First-principles data

Formula; Symmetry; Case; Method; Remark; Result
orthorhombic LiCNS; Pnma; (010) slab, 3.6 Å slab; PET-OMat-S (machine-learned potential); -; surface energy per unit area 0.05 J/m²
tetragonal Be2BaN2; I4/mcm; neutral N self-interstitial, 30-site supercell; PBEsol; -; "cell spin magnetic moment 1 Bohr magnetons; largest atomic spin magnetic moment 0.266 Bohr magnetons"
hexagonal PtLuP; P-6m2; (11-20) slab, 10.1 Å slab; HSE12s+SOC; doubtful: it includes the strain energy of another functional's geometry; surface energy per unit area 1.57 J/m²
Fe2PtNi; R-3m; -; EAM (force field); without LO-TO splitting; top zone-centre optical mode 279 1/cm
tetragonal ZnCaSrN2; I4mm; -; HSE06; -; effective mass of electrons 0.35 m_e
tetragonal AlCu4; I4/m; (101) slab, 9.2 Å slab; rev-vdW-DF2; -; calculated bandgap energy 0.00 eV
monoclinic Cd2Pb5Se2Te5; Cm; Br on the Te site (site 2 of 5), on 1 of 15 sublattice sites; HSE06; doubtful: it includes the strain energy of another functional's geometry; energy of substitution -0.26 eV
rhombohedral ordered Sn0.2Ge0.6Si0.2; R3m; Ga on the Sn site (site 1 of 2), on 1 of 6 sublattice sites; r2SCAN+rVV10; -; density of states within about 0.4 eV of the Fermi energy 0.092 states/eV per atom
hexagonal GaNiV; P-6m2; (11-20) slab, 4.1 Å slab; PBEsol; -; density of states within about 0.2 eV of the Fermi energy 1.456 states/eV per atom
triclinic SnGe2C3Si2; P1; -; SevenNet-0 (machine-learned potential); -; volume 14.3 Å³ per atom
Cd7Se6Te; R3m; Cu substituting for Cd (site 5 of 7), 1 in 21; HSE06; doubtful: the cell isn't fully relaxed; energy of substitution 1.95 eV
tetragonal ordered ZnSn0.5Ge0.5N2; I-4; In on the Zn site (site 1 of 2), on 1 of 8 sublattice sites; OFR2; doubtful: it includes the strain energy of another functional's geometry; energy of substitution 1.21 eV
orthorhombic Bi2MgBa2; Cmc21; (100) slab, 5.0 Å slab; PBEsol; -; calculated bandgap energy 0.99 eV
cubic InMn4Hf; F-43m; -; r2SCAN; -; "density of states within about 0.4 eV of the Fermi energy 0.605 states/eV per atom; spin polarization P close to the Fermi level -5.08 %; largest atomic spin magnetic moment 3.639 Bohr magnetons"
orthorhombic Sn2GeN4; Imma; -; LDA; -; volume 12.2 Å³ per atom
Sn3Yb; -; film with its surfaces parallel to the (111) planes, thickness ≈ 11 Å, In substituted for the outermost Sn; PBEsol; -; work function Φ 3.73 eV
infinite-layer CuCaO2; -; Ag on the Ca site, on 1 of 8 sublattice sites; r2SCAN; -; density of states within about 0.4 eV of the Fermi energy 0.241 states/eV per atom
monoclinic ZnNaSO4F; C2/c; neutral vacant Na site, 32-site supercell; HISS; -; "calculated largest spacing between adjacent energy levels near the Fermi level 7.503 eV; calculated energy of the lowest unoccupied state relative to the highest occupied state 0.031 eV; cell spin magnetic moment 1 Bohr magnetons; largest atomic spin magnetic moment 0.150 Bohr magnetons"
rhombohedral ZnLaSbS; R-3m; Ca on the La site, on 1 of 8 sublattice sites; AM05; doubtful: it includes the strain energy of another functional's geometry; energy of substitution 1.27 eV
rhombohedral Al4ZnAs4Se; R3m; -; MACE-MPA-0+D3(BJ) (machine-learned potential); -; heat of formation -0.47 eV per atom
monoclinic ordered W0.5Mo0.5Ge0.25Si1.75; Cm; neutral vacant Si site (next to 2 Mo, 5 Si and 3 W), 36-atom supercell, referenced to the pure elements; PET-OMAD-S (machine-learned potential); -; E_form 2.21 eV
tetragonal Au4PtY5; P4/mmm; (110) slab, 5.0 Å slab; vdW-DF3-opt2; -; work function Φ 3.53 eV
orthorhombic InAu3Pd2; Fddd; -; r2SCAN; -; density of states within about 0.4 eV of the Fermi energy 0.319 states/eV per atom
tetragonal PH4I; P4/nmm; -; TASK; -; calculated minimum direct band gap 5.247 eV
tetragonal SnMgK2Te4; I-42m; (100) slab, 12.8 Å slab; HSE06; -; calculated bandgap energy 2.08 eV
delafossite InAgO2; R-3m; Hg on the In site, on 1 of 7 sublattice sites; AM05; -; largest atomic spin magnetic moment 0.062 Bohr magnetons
trigonal HfSrB2C2; P-3m1; neutral vacant Sr site, 24-site supercell; LAK; -; density of states within about 0.4 eV of the Fermi energy 0.220 states/eV per atom
trigonal RhRb2F6; P-3m1; neutral vacant Rb site, 27-site supercell; r2SCAN; -; "average outward displacement of the defect's nearest neighbors 0.044 angstrom; maximum host-atom displacement 0.110 angstrom"
monoclinic ordered GeS0.25Se0.75; P21/m; -; rVV10; -; calculated minimum direct band gap 0.972 eV
monoclinic In6Mn3Zr; Pm; -; PET-OMat-S (machine-learned potential); -; heat of formation 0.09 eV per atom
Ni5Mg; -; film with its surfaces parallel to the (010) planes, roughly 11 angstroms thick; LDA; -; net magnetization 0.36 μ_B/atom
tetragonal Cd2GeSe4; I-42m; -; PBEsol; -; bulk modulus B 29 GPa